DFT results

[r2SCAN+rVV10//rev-vdW-DF2] CHNHC* dissociation to CNHC* + H* at the (111) surface of nickel (remark: not checked against measurements): reaction energy at infinite separation of the adsorbed species = 0.17 eV
[rev-vdW-DF2] splitting of surface-bound MoO(NH₃)(OH) into surface-bound MoO(NH₂)(OH) and one hydrogen adatom on the (001) face of beta-Mo₂N terminated by molybdenum and nitrogen (remark: this method puts whole depositions too far uphill): reaction energy at infinite separation of the adsorbed species = -0.36 eV
[optB88-vdW//r2SCAN+rVV10] clean copper (100) surface, reaction BuSH → SH* + C4H9* (BuSH = butanethiol), slab cell with a surface area of 1.01 nm² (remark: not checked against measurements): reaction energy before product desorption, relative to the separated reactants, with the surface annealed = -1.21 eV
[optB88-vdW//rev-vdW-DF2] reaction Mo((CH3)3CN)2(N(CH3)2)* → Mo((CH3)3CN)(N(CH3)2)* + (CH3)3CN* on Mo(111) (remark: this method puts whole depositions too far uphill): reaction energy at infinite separation of the adsorbed species = -0.43 eV
[rev-vdW-DF2] CH₂C* + O* → CHC* + OH* step on the (0001) surface of Ru (remark: not checked against measurements): reaction energy at infinite separation of the adsorbed species = 0.63 eV
[HSE06-D3(BJ)//r2SCAN+rVV10] amorphous Si3N4 with 4.3 NH2 and 4.3 NH per nm², etch step (*N)3SiF + H2O(g) → (*N)2SiF(OH) + *NH (H2O breaking the Si-N back bond), at the Si that starts bonded to F at 1.61, N at 1.74, N at 1.74 and N at 1.75 Å, whose 1.74 Å bond breaks, 1.16 nm² cell (remark: not checked against measurements; its edge-sharing tetrahedra may be unusually reactive; one patch of a glass that a learned potential made; one site of one small amorphous model; the surface is metastable, as it has a lower form): ΔE (separated reactants → product) = -0.64 eV
[rev-vdW-DF2//r2SCAN+rVV10] H/Si(001)-(2×1), H-covered everywhere but the reaction site, reaction GeCl2(g) → GeCl2* (addition to dangling bonds; the Ge atom bridges the two sites) at the two atoms of one dimer (bare Ge and bare Ge), lateral cell area of 2.36 nm² (remark: not checked against measurements): reaction energy ΔE, separated reactants → product = -1.11 eV
[RPBE//rev-vdW-DF2] the reaction cyclo[CH(O)CHCHCHCHCH]* → cyclo[CCHCH(O)CHCHCH]* + H* on Ir(211) (remark: not checked against measurements): reaction energy at infinite separation of the adsorbed species = 0.37 eV
[RPBE//rev-vdW-DF2] surface reaction Ta(CO)₂_ads → Ta(CO)_ads + CO_ads on Al₃Ta(110), Al termination (remark: this method puts whole depositions too far uphill): reaction energy at infinite separation of the adsorbed species = 1.22 eV
[r2SCAN+rVV10//rev-vdW-DF2] the reaction AlHF* → AlF* + H* on Rh(111) (remark: this method puts whole depositions too far uphill; a bond is so stretched that an adsorbate may be little more than its pieces; the slab's lower magnetic state isn't used): reaction energy at infinite separation of the adsorbed species = -0.04 eV
[rev-vdW-DF2//r2SCAN+rVV10] bare TiN(100), etch step *NH2 + *NH → *N + NH3(g) (NH3 forming from NH2 and a neighbouring NH; once the site has reacted with 3 HCl), 1.16 nm² cell (remark: not checked against measurements; its electronic state is in doubt; the initial surface has a lower form; the initial surface may have a lower form): reaction energy to the adsorbed products, before desorption = -1.64 eV
[rev-vdW-DF2//r2SCAN+rVV10] dried amorphous SiO2, with strained, exposed Si and 1.4 free OH per nm², reaction MoCl5 → MoCl4* + Cl* (opening one of the surface's Si-O bonds), 1.45 nm² cell (remark: not checked against measurements; one patch of a glass that a learned potential made; the slab has a lower form): ΔE, separated reactants → adsorbed products = -2.70 eV
[RPBE//rev-vdW-DF2] the reaction Ni(CH2CHCH2)2* → Ni(CH2CHCH2)* + CH2CHCH2* on Al/Ni-terminated NiAl(110) (remark: this method puts whole depositions too far uphill): reaction energy at infinite separation of the adsorbed species = -0.67 eV
[RPBE//rev-vdW-DF2] reaction chd* → cyclo[CH2CHCHCHCHCH]* + H* on Si-terminated C54-TiSi2(111), chd: 1,3-cyclohexadiene (remark: not checked against measurements): reaction energy at infinite separation of the adsorbed species = 0.17 eV
[rev-vdW-DF2//r2SCAN+rVV10] adsorbate-free W(110), reaction MoO2Cl2 → MoO2Cl* + Cl* (dissociative adsorption), lateral cell area of 1.13 nm² (remark: not checked against measurements): reaction energy ΔE, separated reactants → product = -4.58 eV, reaction energy for the lowest-energy site found, from separated reactants to product = -5.06 eV
[r2SCAN+rVV10] hydrogen-passivated silicon (110) surface outside the reaction site, reaction SiH2Cl* → SiH* + HCl(g) (elimination from an adsorbed fragment; the group's Cl leaves with one of its own H atoms) at two bonded surface atoms (Si-SiH2Cl and Si-H), lateral cell area of 1.25 nm² (remark: not checked against measurements): energy change of reaction, final state = separated products = 3.03 eV, reaction energy to the adsorbed products, before desorption = 2.73 eV, E_des of the gaseous product = 0.30 eV
[rev-vdW-DF2] reaction Ti(CH3CH(CH3)O)2* → Ti(CH3CH(CH3)O)(CH3C(CH3)O)* + H* on Al-terminated γ-TiAl(110) (remark: this method puts whole depositions too far uphill): reaction energy at infinite separation of the adsorbed species = 0.24 eV
[rev-vdW-DF2 on r2SCAN+rVV10 geometries] hydrogenated amorphous silicon carbonitride (SiCN:H) with 39% H (modelled as Si36N22C28H54), reaction Si-N + NH3 → Si-NH2 + H-N of one molecule with one Si-N bond, at one 1.72 Å bond picked as typical, with the attacked Si bonded to 2 N and 2 C, and the leaving N to 3 Si at angles of 113° and 121° to the bond (remark: the same calculation in r2SCAN+rVV10 missed its lab check on reaction energies; the glass is a bond-switching model; other bonds change too; the attacked bond doesn't fully break): reaction energy ΔE referenced to the isolated molecule and the bare glass, negative if favorable = 1.45 eV
[RPBE//rev-vdW-DF2] surface reaction Ta(NH₂)F₃* → TaF₃* + NH₂* on the N termination of ε-phase TaN(10-11) (remark: this method puts whole depositions too far uphill): reaction energy at infinite separation of the adsorbed species = -0.21 eV